Calculated properties

Compound, System, Method, Remark, Thermodynamic energy threshold E_thr at 0 K [eV]
the gas-phase dissociative electron attachment e⁻ + ZrCpCl → ZrCl + Cp⁻, -, B2GP-PLYP-D3(BJ)//ωB97X-D3(BJ), not checked against measurements; a ground state's spin is unsure, 3.38
Br-loss channel forming NF2⁻ in DEA to gaseous NF2Br, -, r2SCAN-D4//ωB97X-D3(BJ), not checked against measurements, 0.21
gas-phase ion-pair formation e⁻ + Zr(OEt)4 → Zr(OEt)3⁺ + OEt⁻ + e⁻, -, r2SCAN-D4//ωB97X-D3(BJ), not checked against measurements, 8.80
"dissociative electron ionisation of an isolated VOCl2 molecule into VOCl⁺, atomic chlorine and 2 outgoing electrons", -, CCSD(T)//ωB97X-D3(BJ), not checked against measurements; some of this molecule's thresholds have a large triples correction, 12.91
gas-phase ion-pair formation e⁻ + dmbd → CH3CCH2⁺ + CH3CCH2⁻ + e⁻, "parent molecule: 2,3-dimethyl-1,3-butadiene", r2SCAN-D4//ωB97X-D3(BJ), not checked against measurements, 11.34
polar dissociation of an isolated AlCl(NH3) molecule to Al(NH3)⁺ and Cl⁻ by electron impact, -, ωB97M-V//ωB97X-D3(BJ), not checked against measurements, 6.39
the gas-phase ion-pair formation e⁻ + AlBr3(NCMe) → AlBr2(NCMe)⁺ + Br⁻ + e⁻, NCMe: acetonitrile, B2GP-PLYP-D3(BJ)//ωB97X-D3(BJ), not checked against measurements, 6.91
the gas-phase ion-pair formation e⁻ + La(NH2) → La⁺ + NH2⁻ + e⁻, -, ωB97M-V//ωB97X-D3(BJ), not checked against measurements; an atom's spin-orbit lowering may be too small, 8.90
gas-phase ion-pair formation e⁻ + BMeCl → BCl⁻ + CH3⁺ + e⁻, -, ωB97M-V//ωB97X-D3(BJ), not checked against measurements, 12.57
the gas-phase dissociative ionization e⁻ + SeEtF → SeF⁺ + C2H5 + 2 e⁻, -, ωB97M-V//ωB97X-D3(BJ), not checked against measurements, 12.46
dissociative ionization of gaseous In(NH2) to In + NH2⁺ + 2 e⁻ by electron impact, -, r2SCAN-D4//ωB97X-D3(BJ), not checked against measurements, 14.02
the gas-phase dissociative electron attachment e⁻ + WFCl2 → WCl2⁻ + F, -, PBE0-D3(BJ)//ωB97X-D3(BJ), not checked against measurements; a ground state's spin is unsure, 3.84